At the r2SCAN+rVV10//rev-vdW-DF2 level, CH2C_ad → CHC_ad + H_ad on TiSi2(021) (C49 phase, Si termination, axes b > c > a) (remark: not checked against measurements) shows a reaction energy for separately adsorbed reactants and products of 0.05 eV.

According to r2SCAN+rVV10, the reaction [C4H3N]H* + MoCl5 → [C4H3N]MoCl4* + HCl at a full inhibitor layer of pyrrole (bound by pyrrole → C4H4N* + ½ H2; 4.7 per nm²) on bare W(110) (1.48 nm² cell) (remark: not checked against measurements; from a constrained structure, not a true saddle; the adsorbed precursor is ionized, so this holds only at about one per cell) has an activation energy from the adsorbed state of 1.34 eV.

According to RPBE ΔSCF on r2SCAN+rVV10 geometries, an N atom (bonded to 2 H and C, and to Ti of the surface) of intact adsorbed BuNH2 on clean TiN(100) slab (adsorbate coverage of 0.86 per nm²) (remark: its lab check passed, but had no case like this; the hole is probably overscreened in this small cell) has a N 1s core-level binding energy (CLBE, Fermi-level reference, aligned to one measured peak) of 400.72 eV and a ΔEB(N 1s) relative to the substrate line of 3.50 eV.

According to r2SCAN molecular dynamics, the recoil ejection of SiH2 from the surface of (100) face of silicon, 2×1 reconstructed and covered with one hydrogen per dimer atom, after gaining 0.8 HCl units per square nanometer (SiH2 group with 2 Si–Si bonds to the solid and its Si at 1.78 Å below the outermost atom, launched as a whole with 6.438 eV along the outward normal, 1.18 nm² surface cell, T = 0 K, single trajectory) has a kinetic energy of SiH2 along the surface normal at t = 220.36 fs of 0.09 eV.